First-principles data

[rev-vdW-DF2 on r2SCAN+rVV10 geometries] Zr adatom on a free-standing 1H-MoTe2 monolayer with a V_Te2 column vacancy (top and bottom Te of the same column missing) (remark: the same calculation in r2SCAN+rVV10 missed its lab check; at its deepest site the atom has taken the place of one Mo, which it pushed off): E_sheet + E_free atom − E_sheet+atom at the most stable site = 6.31 eV, energy of the most strongly bound site measured from the adatom state on the pristine sheet = -3.91 eV
[RPBE on rescaled r2SCAN geometries] ruthenium monoaluminide in Pm-3m, No. 221, C_i–C_i defect pair, CsCl-type structure, 108-site supercell (remark: not checked against measurements): binding energy of the lowest-energy configuration found (positive = attractive) = -0.039 eV
[RPBE on r2SCAN+rVV10 geometries] Ca (single atom) / free-standing pristine 1L 1T-ZrS2 (remark: the same calculation in r2SCAN+rVV10 missed its lab check): E_sheet + E_free atom − E_sheet+atom at the most stable site = 3.44 eV
[r2SCAN meta-GGA] nickel monosilicide in Pnma, No. 62, complex of substitutional Pt_Ni with off-centre O_Ni, MnP type, 96-site supercell, r = 2.98 Å (lattice-site distance 3.85 Å), 2 common host neighbours, O has 3 Si nearest neighbours (remark: not checked against measurements; may include binding to the vacancy beside O; the interaction reaches far, so further shells and periodic images may matter): pair binding energy (positive when binding is favorable) = 0.041 eV
[RPBE on rescaled r2SCAN geometries] elemental ruthenium in P6_3/mmc, No. 194, interstitial H paired with Mn substituting for Ru, 3.30 Å pair in a 96-site cell, 3 host atoms common to both first shells, H–Ru coordination number 6 (remark: not checked against measurements; the functionals find different magnetic states): pair binding energy (positive when binding is favorable) = 0.023 eV
[RPBE on r2SCAN+rVV10 geometries] single Re atom on freestanding 1T-PtS2 monolayer with two S vacancies at nearest sites on opposite faces (remark: the same calculation in r2SCAN+rVV10 missed its lab check; the empty opening is metastable; a lower state that displaces an atom of the sheet isn't counted): E_sheet + E_free atom − E_sheet+atom at the most stable site = 4.66 eV
[r2SCAN meta-GGA] Mo in Im-3m, Mg-O pair (Mg on Mo's site and interstitial O), 108-site supercell (remark: not checked against measurements; the interaction reaches far, so further shells and periodic images may matter): binding energy of the lowest-energy configuration found (positive = attractive) = 1.295 eV
[rev-vdW-DF2 on r2SCAN+rVV10 geometries] single B atom on free-standing 1L h-BN with a four-atom vacancy of one N plus its three first neighbours (remark: barely checked against measurements): atomic binding energy at the strongest binding site (free-atom reference, exothermic positive) = 10.11 eV, ΔE_trap at the deepest site (relative to a pristine-sheet adatom, negative if trapped) = -9.45 eV